In1 La1 Sc1 (P4/nmm, #129) was studied in DFT-LDA, where its density of states within about 0.2 eV of the Fermi level equals 1.587 states/eV per atom.

A two-dimensional structure of Au2 Br1 I1 was studied in HSE06 hybrid DFT (remark: doubtful), where its ionization energy equals 5.48 eV.

Within SG4, the Al_{Sn} defect in NiAs-type SnCu (1 out of 16) is found to have a density of states within about 0.4 eV of the Fermi level of 0.289 states/eV per atom.

Within HSE06 hybrid DFT, V substituting for Bi in rhombohedral BiFeO3 (R3c) (1 in 8) is found to have a theoretical gap between filled and empty levels of 2.699 eV, a net spin moment of the cell of 2 μB and a largest spin moment on one atom of 4.120 μB.

The (10-10) surface of Sc6MoAs2 (P-62m) (18.8 Å film) was studied in GGA-PBEsol, where its density of states within about 0.2 eV of the Fermi level equals 0.828 states/eV per atom.

In experiments on KBiO3 (phase not stated), the band gap is 2.04 eV. KBiO3 (potassium bismuthate) (Pn-3, #201) was studied in HSE06 hybrid DFT, where its theoretical widest gap near the Fermi level equals 2.079 eV and its theoretical gap between filled and empty levels equals 2.079 eV.

The (110) face of Rh4 Ti1 Zr3 (P4/mmm, #123) (11.0 Å slab) was studied in r2SCAN meta-GGA, where its work function equals 4.00 eV.

Within SCAN+rVV10, the (10-10) face of Hg1 La1 Pd1 (P-62m, #189) (20.0 Å slab) is found to have a density of states within about 0.2 eV of the Fermi level of 0.707 states/eV per atom.